First-principles data

Within r2SCAN, Sr3Al2SnO9 (P-3m1) (remark: doubtful: the average over energy may be far from the value at the Fermi level itself, and can even change the other way) is found to have a density of states within about 0.4 eV of the Fermi level of 0.576 states/eV per atom.

Within r2SCAN, a Si_Ge center (site 3 of 4) in CuZr2Ge4 (Cmcm, No. 63) (doped with 12.5% silicon) is found to have a density of states within about 0.4 eV of the Fermi level of 0.278 states/eV per atom.

Within HSE06, GaZnBa (P63/mmc, No. 194) is found to have a density of states within about 0.4 eV of the Fermi level of 0.679 states/eV per atom.

Within LDA, a V_La^0 center (site 1 of 2) in AlZnLa (Imm2, No. 44) (24-atom supercell) (remark: doubtful: the average over energy may be far from the value at the Fermi level itself, and can even change the other way) is found to have a density of states within about 0.4 eV of the Fermi level of 0.585 states/eV per atom.

Se substituting for P in BaScP2O8 (P-3m1) (1 in 6) was studied in HLE17, where its density of states within about 0.4 eV of the Fermi level equals 0.663 states/eV per atom.

Ga3CdZn2V (C2/m, No. 12) was studied in HSE06, where its density of states within about 0.4 eV of the Fermi level equals 0.259 states/eV per atom, its shear modulus (Hill average) equals 53.40 GPa, its Young's modulus (Hill average) equals 134.5 GPa, its highest zone-centre vibration of the computed cell equals 270.4 cm⁻¹, its Poisson's ratio (Hill average) equals 0.260 and its longitudinal speed of sound in a polycrystal equals 4.823 km/s.

Pt3YP (I4mm, No. 107) was studied in r2SCAN-L, where its density of states within about 0.4 eV of the Fermi level equals 0.423 states/eV per atom.

Hf2Si (I4/mcm, No. 140) was studied in HSE06, where its density of states within about 0.4 eV of the Fermi level equals 0.308 states/eV per atom.

A Ge_Al center (next to 4 Al, 2 Ir and 6 Pt) in Al3Pt2Ir (Fmmm, No. 69) (1 of 12 replaced) was studied in LDA, where its density of states within about 0.4 eV of the Fermi level equals 0.257 states/eV per atom.

Within r2SCAN, PtNbGe (P21/m, No. 11) is found to have a density of states within about 0.4 eV of the Fermi level of 0.472 states/eV per atom.

A neutral H interstitial in La2O (P4/mmm) (24-atom cell) was studied in r2SCAN, where its density of states within about 0.4 eV of the Fermi level equals 0.824 states/eV per atom.

A V_Hg^0 center in HgAgF6 (P-1, No. 2) (32-atom supercell) was studied in HISS, where its density of states within about 0.4 eV of the Fermi level equals 0.097 states/eV per atom.

A C_i^0 center in Co4IrNb (F-43m, No. 216) (24-atom supercell) was studied in HSE06 (remark: doubtful: the run may have ended in a false, metastable or unconverged electronic or spin state), where its density of states within about 0.4 eV of the Fermi level equals 0.355 states/eV per atom, its spin polarisation near the Fermi level equals -36.74 %, its net spin moment of the cell equals 31.28 μB and its largest spin moment on one atom equals 2.210 μB.

Ti4C3As (P63/mmc, No. 194) was studied in HSE06, where its density of states within about 0.4 eV of the Fermi level equals 0.276 states/eV per atom.

A Ti_Zr center (site 1 of 2) in MoZrHfN3 (P-6m2, No. 187) (1 of 8 replaced) was studied in BEEF-vdW, where its density of states within about 0.4 eV of the Fermi level equals 0.551 states/eV per atom.

Within WC, Mo15Nb (Pm-3m, No. 221) is found to have a density of states within about 0.4 eV of the Fermi level of 0.621 states/eV per atom.

Nb5Si2P (Fmmm, No. 69) was studied in PBEsol, where its density of states within about 0.4 eV of the Fermi level equals 0.515 states/eV per atom.

Within PBEsol, Ga2CoMg (P21/c, No. 14) is found to have a density of states within about 0.4 eV of the Fermi level of 0.386 states/eV per atom, a shear modulus (Hill average) of 58.94 GPa, a Young's modulus (Hill average) of 148.3 GPa, a Poisson's ratio (Hill average) of 0.258, a longitudinal speed of sound in a polycrystal of 5.373 km/s and a transverse speed of sound in a polycrystal of 3.067 km/s.

A Ca_i^0 center in La6CaTe8 (I4/mmm, No. 139) (30-atom supercell) was studied in r2SCAN+SOC, where its density of states within about 0.4 eV of the Fermi level equals 0.526 states/eV per atom.

Within r2SCAN, a Mg_Ti center in Cu2Ti (Fd-3m, No. 227) (1 of 8 replaced) is found to have a density of states within about 0.4 eV of the Fermi level of 0.741 states/eV per atom, a spin polarisation near the Fermi level of 12.02 %, a net spin moment of the cell of 13.2 μB and a largest spin moment on one atom of 1.434 μB.

Rh5VMg2B2 (P4/mbm, No. 127) was studied in MS1, where its density of states within about 0.4 eV of the Fermi level equals 0.308 states/eV per atom, its spin polarisation near the Fermi level equals 32.99 % and its largest spin moment on one atom equals 0.638 μB.

Within r2SCAN, a Ru_Fe center in full-Heusler AlFeCo2 (1 of 8 replaced) is found to have a density of states within about 0.4 eV of the Fermi level of 0.349 states/eV per atom, a spin polarisation near the Fermi level of 6.48 %, a net spin moment of the cell of 40.07 μB and a largest spin moment on one atom of 2.964 μB.

Within PBEsol, Ba5Mg4In4 (P-1) is found to have a density of states within about 0.4 eV of the Fermi level of 0.818 states/eV per atom.

Within HSEsol, ordered BaIn2.5Ga1.5 (C222, No. 21) is found to have a density of states within about 0.4 eV of the Fermi level of 0.225 states/eV per atom.

RuW2HfO8 (Cmm2, No. 35) was studied in HSE06, where its density of states within about 0.4 eV of the Fermi level equals 0.174 states/eV per atom.

Ru4YAs6P6 (R-3, No. 148) was studied in vdW-DF3-opt2, where its density of states within about 0.4 eV of the Fermi level equals 0.270 states/eV per atom.

Pd2In3 (P-3m1) was studied in optB88-vdW, where its density of states within about 0.4 eV of the Fermi level equals 0.315 states/eV per atom.

Within SOGGA, a V_Pt^0 center in Pt3RhCa2 (R-3m, No. 166) (24-atom supercell) is found to have a density of states within about 0.4 eV of the Fermi level of 0.548 states/eV per atom.

A neutral Rh vacancy in Ru2RhAl3 (P-3m1) (36-atom cell) was studied in PBEsol, where its density of states within about 0.4 eV of the Fermi level equals 0.552 states/eV per atom.

A Pt_Zn^0 center (8-fold site) in Zn4PtMg5 (P4/mmm, No. 123) (40-atom supercell) was studied in r2SCAN+SOC, where its density of states within about 0.4 eV of the Fermi level equals 0.292 states/eV per atom.

Within HSEsol, a Mn_Mg center in PtMg2 (I4/mcm, No. 140) (1 of 16 replaced) is found to have a density of states within about 0.4 eV of the Fermi level of 0.261 states/eV per atom, a spin polarisation near the Fermi level of -3.78 %, a net spin moment of the cell of 4.689 μB and a largest spin moment on one atom of 4.485 μB.

Within OFR2, GaPdRhMg (F-43m, No. 216) is found to have a density of states within about 0.4 eV of the Fermi level of 0.386 states/eV per atom.